r2SCAN+D3(BJ)-ATM predicts that Ag1 Al1 Sr2 (space group P2_1/m) has an average DOS within approximately ±0.2 eV of the Fermi level of 0.614 states/eV per atom. DFT-PBEsol gives a (110)-oriented surface of Ca3 Ge2 La1 (space group Pmc2_1) (12.7 Å film) an average DOS within approximately ±0.2 eV of the Fermi level of 0.587 states/eV per atom. BLYP predicts that Au1 Cu1 Pd3 (space group C2/c) has an average DOS within approximately ±0.2 eV of the Fermi level of 0.992 states/eV per atom. DFT-HSE06 gives a (10-11)-oriented surface of C4 Zr5 (space group R-3m) (11.5 Å film) an average DOS within approximately ±0.2 eV of the Fermi level of 0.356 states/eV per atom. DFT-PBEsol gives a (100)-oriented surface of Al2 Eu1 Ga2 (space group I4/mmm) (8.4 Å film) (remark: doubtful) an average DOS within approximately ±0.2 eV of the Fermi level of 0.958 states/eV per atom. DFT-r2SCAN gives the (110) surface of Ta4NbW (space group P4/mmm) (4.6 Å film) (remark: doubtful) an average DOS within approximately ±0.2 eV of the Fermi level of 1.218 states/eV per atom. LDA (VWN) predicts that As1 Bi1 Ca2 (space group P4/mmm) (remark: doubtful) has an average DOS within approximately ±0.2 eV of the Fermi level of 0.402 states/eV per atom and an average band velocity magnitude at E_F of 8.571 10⁵ m/s. DFT-PBEsol gives a (11-20)-oriented surface of Ni3 Pd1 (space group R-3m) (5.1 Å film) an average DOS within approximately ±0.2 eV of the Fermi level of 1.868 states/eV per atom, a spin polarization near the Fermi level of -83.41 % and a largest atomic spin magnetic moment of 0.859 μB. DFT-PBEsol gives a (001)-oriented surface of Ag1 F3 (space group Pnma) (8.4 Å film) an average DOS within approximately ±0.2 eV of the Fermi level of 0.343 states/eV per atom. HISS predicts that a slab model of the (10-10) surface of Fe1 Pt2 (about 13 Å thick, with Ru for the outermost Fe) has an average DOS within approximately ±0.2 eV of the Fermi level of 0.398 states/eV per atom, a spin polarization near the Fermi level of -40.60 % and a largest atomic spin magnetic moment of 3.733 μB. DFT-HSE06 predicts that a (001)-oriented surface of Ba3 Ca1 Mg1 (space group Cmcm) (9.3 Å film) has an average DOS within approximately ±0.2 eV of the Fermi level of 1.194 states/eV per atom. HISS predicts that a (010)-oriented surface of Ni5 Ru1 (space group Pmmn) (15.0 Å film) has an average DOS within approximately ±0.2 eV of the Fermi level of 0.255 states/eV per atom, a spin polarization near the Fermi level of -32.84 % and a largest atomic spin magnetic moment of 1.974 μB. SOGGA gives a (001)-oriented surface of Bi2 Ni1 O6 (space group P4_2/mnm) (19.5 Å film) an average DOS within approximately ±0.2 eV of the Fermi level of 0.404 states/eV per atom and a spin polarization near the Fermi level of -0.56 %. DFT-HSE06 predicts that a (110)-oriented surface of Co5 Cr1 Ga4 (space group P4/mmm) (4.0 Å film) has an average DOS within approximately ±0.2 eV of the Fermi level of 0.269 states/eV per atom, a spin polarization near the Fermi level of 8.82 % and a largest atomic spin magnetic moment of 2.102 μB. DFT-PBEsol gives ZrCuSn (space group P63mc) an average DOS within approximately ±0.2 eV of the Fermi level of 0.445 states/eV per atom, a Hill shear modulus of 69.17 GPa, a VRH Young's modulus of 173.8 GPa, a C11 of 220.7 GPa, a C12 of 86.24 GPa and a C13 of 76.56 GPa. MGGAC predicts that As2 Cu1 Se1 (space group P3m1) has an average DOS within approximately ±0.2 eV of the Fermi level of 0.387 states/eV per atom and an average band velocity magnitude at E_F of 5.513 10⁵ m/s. DFT-PBEsol predicts that Cu1 Ga1 Pt2 (space group I4/mmm) has an average DOS within approximately ±0.2 eV of the Fermi level of 0.255 states/eV per atom, an average band velocity magnitude at E_F of 9.510 10⁵ m/s, a Hill shear modulus of 70.69 GPa, a VRH Young's modulus of 191.7 GPa, a C11 of 293.8 GPa and a C12 of 189.5 GPa. DFT-HSE06 predicts that a (010)-oriented surface of Ga4 Ir2 Sr3 (space group C2/m) (6.7 Å film) has an average DOS within approximately ±0.2 eV of the Fermi level of 0.361 states/eV per atom. DFT (LDA) gives a (100)-oriented surface of Co2 Pt1 W1 (space group I-4m2) (5.5 Å film) an average DOS within approximately ±0.2 eV of the Fermi level of 1.645 states/eV per atom, a spin polarization near the Fermi level of -37.98 % and a largest atomic spin magnetic moment of 1.421 μB. HISS+SOC gives a (100)-oriented surface of Ag3 Ca1 In1 (space group I4mm) (8.2 Å film) (remark: doubtful) an average DOS within approximately ±0.2 eV of the Fermi level of 0.417 states/eV per atom. vdW-DF-cx predicts that the (11-20) surface of Fe5Ge (space group P-3m1) (8.0 Å film) has an average DOS within approximately ±0.2 eV of the Fermi level of 0.966 states/eV per atom, a spin polarization near the Fermi level of -26.75 % and a largest atomic spin magnetic moment of 2.543 μB. DFT-HSE06 gives a (11-20)-oriented surface of Ba1 Cu2 Si2 Sr1 (space group P-3m1) (4.1 Å film) an average DOS within approximately ±0.2 eV of the Fermi level of 0.538 states/eV per atom. DFT-PBEsol gives a (110)-oriented surface of C1 Ta1 Zr1 (space group C2/m) (6.1 Å film) an average DOS within approximately ±0.2 eV of the Fermi level of 0.944 states/eV per atom. DFT-PBEsol predicts that a slab model of the (100) surface of Ag3 Sn1 (about 9 Å thick ({11-20} on the underlying hexagonal axes)) (remark: doubtful) has an average DOS within approximately ±0.2 eV of the Fermi level of 0.458 states/eV per atom.